First-principles data

[r²SCAN+rVV10//rev-vdW-DF2] CH3OH* → CH3O* + H* on Ru(0001) at an hfac precoverage of 1.3 nm⁻², 1.59 nm² cell, hfac: hexafluoroacetylacetonate (remark: the same calculation in rev-vdW-DF2 missed its lab check on clean surfaces' barriers; the barrier may be too high, as the path starts above the reactants' lowest state): E_TS − E_IS, with the adsorbed reactant as initial state = 1.28 eV, reverse activation barrier from the separately adsorbed products = 1.76 eV
[rev-vdW-DF2] the reaction Ni(dmap)2* → Ni(CH3N(CH3)CHCH(CH3)O)(dmap)* + H* on Ni/Si-terminated NiSi(111) precovered with 2.6 N(CH3)2 per nm², 1.54 nm² cell, dmap: 1-dimethylamino-2-propoxide (remark: this method missed its lab check on clean surfaces' barriers; the layer rearranges into a higher form than its reference, and a lower one may exist): E_TS − E_IS, with the adsorbed reactant as initial state = 2.11 eV
[rev-vdW-DF2] the reaction CH2OH* → HCHO* + H* on Ir(100) (remark: this method missed its lab check): E_TS − E_IS, with the adsorbed reactant as initial state = 0.54 eV
[rev-vdW-DF2] reaction HfHCpN* → HfHN* + (Cp)* on Hf/N-terminated HfN(100) (remark: this method missed its lab check; DFT didn't follow the whole path): E_TS − E_IS, with the adsorbed reactant as initial state = 1.53 eV
[optB88-vdW//rev-vdW-DF2] surface reaction CH3CH2O_ads → CH3CHO_ads + H_ads on single-crystal Pt(111) (remark: the same calculation in rev-vdW-DF2 missed its lab check): E_TS − E_IS, with the adsorbed reactant as initial state = 0.20 eV
[RPBE//rev-vdW-DF2] reaction MoCp2Cl2* → MoCp2Cl* + Cl* on Mo(110) precovered with 9.1 NH per nm², 1.75 nm² cell (remark: the layer rearranges into a higher form than its reference, and a lower one may exist; an adsorbed state may be short-lived; the layer has a lower arrangement that the search missed; the reactant is unbound in this method, so this means little): E_TS − E_IS, with the adsorbed reactant as initial state = 0.09 eV
[rev-vdW-DF2] the reaction CH3CHCH2NCH3* → CH3CHCHNCH3* + H* on Al/Cu-terminated θ-CuAl2(101) (remark: this method missed its lab check; the surface itself rearranges): E_TS − E_IS, with the adsorbed reactant as initial state = 1.11 eV
[optB88-vdW//rev-vdW-DF2] reaction Rh(Me-amd)(CO)2* → Rh(Me-amd)(CO)* + CO* on Rh(111) precovered with 10.2 O per nm², 1.57 nm² cell, Me-amd: N,N'-dimethylacetamidinate (remark: the same calculation in rev-vdW-DF2 missed its lab check on clean surfaces' barriers): E_TS − E_IS, with the adsorbed reactant as initial state = 0.31 eV, E_TS relative to the gas-phase reactant = -1.64 eV, transition-state destabilisation relative to the clean surface, both energies referenced to the gas (positive = less stable) = 1.66 eV
[optB88-vdW//rev-vdW-DF2] AlClF2(a) → AlF2(a) + Cl(a) on the Al-terminated (10-11) face of Ni2Al3 (remark: the same calculation in rev-vdW-DF2 missed its lab check): E_TS − E_IS, with the adsorbed reactant as initial state = 0.46 eV, E_TS relative to the gas-phase reactant = -2.23 eV
[RPBE//rev-vdW-DF2] *Mo(NH2)(PF3)4 → *Mo(NH2)(PF3)3 + *PF3 on β-Mo2N(001) (Mo/N-terminated) (remark: only an estimate, as no saddle converged; the top lies below the separated reactants or products): E_TS − E_IS, with the adsorbed reactant as initial state = -0.16 eV
[optB88-vdW//rev-vdW-DF2] surface reaction CH3OH* → CH2OH* + H* over η2-CuAl(001) (Al/Cu termination, b < c < a setting) (remark: the same calculation in rev-vdW-DF2 missed its lab check): E_TS − E_IS, with the adsorbed reactant as initial state = 1.54 eV, E_TS relative to the gas-phase reactant = 0.52 eV
[r²SCAN+rVV10//rev-vdW-DF2] Al(CH3CH(CH2)CH3)Br_ads → Al(CH3CH(CH2)CH3)_ads + Br_ads on Al-terminated D023-ZrAl3(110) (remark: the same calculation in rev-vdW-DF2 missed its lab check): E_TS − E_IS, with the adsorbed reactant as initial state = 0.11 eV
[r²SCAN+rVV10//rev-vdW-DF2] elementary step *C2H6 → *C2H5 + *H on tetragonal-phase MoSi2(110) with mixed Mo/Si termination (remark: the same calculation in rev-vdW-DF2 missed its lab check): E_TS − E_IS, with the adsorbed reactant as initial state = 1.02 eV, E_TS relative to the gas-phase reactant = 0.61 eV
[RPBE//rev-vdW-DF2] Ru(C2H5)Cl(CO)3* → RuCl(CO)3* + C2H5* on Al/Ru-terminated RuAl(110) (remark: a ligand is bound by another atom than usual): E_TS − E_IS, with the adsorbed reactant as initial state = 1.69 eV
[optB88-vdW//rev-vdW-DF2] the reaction CH* → C* + H* on Co/Si-terminated CoSi(100) precovered with 15.4 Si per nm², 1.17 nm² cell (remark: the same calculation in rev-vdW-DF2 missed its lab check on clean surfaces' barriers): E_TS − E_IS, with the adsorbed reactant as initial state = 2.16 eV, transition-state destabilisation relative to the clean surface, both energies referenced to the gas (positive = less stable) = -0.63 eV
[optB88-vdW//rev-vdW-DF2] reaction CH4* → CH3* + H* on Al-terminated γ-TiAl(110) precovered with 4.4 Al(CH3) per nm², 1.37 nm² cell (remark: the same calculation in rev-vdW-DF2 missed its lab check on clean surfaces' barriers): E_TS − E_IS, with the adsorbed reactant as initial state = 1.85 eV, reverse activation barrier from the separately adsorbed products = 1.26 eV, E_TS relative to the gas-phase reactant = 1.63 eV, transition-state destabilisation relative to the clean surface, both energies referenced to the gas (positive = less stable) = 0.22 eV
[RPBE//rev-vdW-DF2] the reaction cyclo[C(CH3)CH(SiI2)CHCHCH]* → (MeCp)* + SiI2* on Sc/Si-terminated ScSi(010) (axes c < a < b) (remark: a reactant or product has no intact minimum): E_TS − E_IS, with the adsorbed reactant as initial state = 0.24 eV
[optB88-vdW//rev-vdW-DF2] reaction Ni(CH2CHCH2)(Cp)* → Ni(CH2CHCH2)* + (Cp)* on Al/Ni-terminated NiAl(110) precovered with 4.3 C2H5 per nm², 0.94 nm² cell (remark: the same calculation in rev-vdW-DF2 missed its lab check on clean surfaces' barriers; the layer rearranges into a higher form than its reference, and a lower one may exist; a lower path, on which other bonds change too, may exist; a lower path may have been missed; only an estimate, as no saddle converged): E_TS − E_IS, with the adsorbed reactant as initial state = 2.58 eV, E_TS relative to the gas-phase reactant = 2.14 eV
[RPBE//rev-vdW-DF2] SiHCl3* → SiCl3* + H* step on Si-terminated Mo3Si(110) at a N(CH3)2 precoverage of 3.7 nm⁻², 1.35 nm² cell (remark: the layer rearranges into a higher form than its reference, and a lower one may exist; the search may have missed a lower arrangement of the layer; the reactant is unbound in this method, so this means little): E_TS − E_IS, with the adsorbed reactant as initial state = 1.25 eV
[r²SCAN+rVV10//rev-vdW-DF2] reaction Ti(CH2)Cl3* → TiCl3* + CH2* on Si/Ti-terminated C54-TiSi2(131) (axes a < b < c) (remark: the same calculation in rev-vdW-DF2 missed its lab check): E_TS − E_IS, with the adsorbed reactant as initial state = 0.61 eV
[r²SCAN+rVV10//rev-vdW-DF2] decomposition of Al(C2H5)3* to Al(C2H5)2* + C2H5* on F-covered Al/Rh-terminated RhAl(110) at 9.9 F/nm², 1.01 nm² cell (remark: the same calculation in rev-vdW-DF2 missed its lab check on clean surfaces' barriers; the surface itself rearranges; the layer rearranges into a lower form than its reference; it may split as it lands; the layer has a lower arrangement that the search missed; counts from the reactant's rearranged layer; the top may be too high, as its layer is in a higher form than the reactant's; the search may have missed a lower arrangement of the layer; may include a further rebuilding of the surface): E_TS − E_IS, with the adsorbed reactant as initial state = 0.15 eV
[r²SCAN+rVV10//rev-vdW-DF2] the reaction Co(PF3)3* → Co(PF3)2* + PF3* on Co/Si-terminated CoSi2(110) (remark: the same calculation in rev-vdW-DF2 missed its lab check): E_TS − E_IS, with the adsorbed reactant as initial state = 1.01 eV
[rev-vdW-DF2] SiH2Cl2(ads) → SiH2Cl(ads) + Cl(ads) over Si-precovered (14.4 per nm²) Ru/Si-terminated RuSi(110) of the CsCl type, 0.97 nm² cell (remark: this method missed its lab check on clean surfaces' barriers): E_TS − E_IS, with the adsorbed reactant as initial state = 0.91 eV, E_TS relative to the gas-phase reactant = 0.53 eV